La2GaTe [Cmcm] / r2SCAN+D4 / atomic volume: 31 Å3/atom
ZnHfO3 [R3c] / WC / calculated direct band gap: 3.687 eV
ordered Mg0.5Zn0.5O [Cmmm], -0.75% biaxial strain parallel to (001) / MS1 / atomic volume: 12 Å3/atom
Ca4CuZn [P4/mmm], using the Ca4AuZn cell parameters / MS2 / density of electronic states g(E) within roughly 0.2 eV on either side of the Fermi level: 0.929 states/eV per atom
YTlSnI6 [P312] / r2SCAN / ρ_calc: 4.701 g cm⁻³ / average nearest-neighbour interatomic distance: 3.109 Å / lattice parameter a: 7.982 Å / c: 7.512 Å / average distance from the Sn site to its 6 nearest neighbors: 3.175 Å
Pd3Au [I4/mmm], 8 GPa / SevenNet-0 (machine-learned potential) / wavenumber of the lowest-lying optical phonon at the Brillouin zone centre (negative if imaginary): 102.4 cm⁻¹
ZrTiZnIn [P4mm] / HISS / atomic volume: 19 Å3/atom
Zr4Fe2Pd2Bi3Sb [C2] / HSE06 / formation energy: -0.4 eV per atom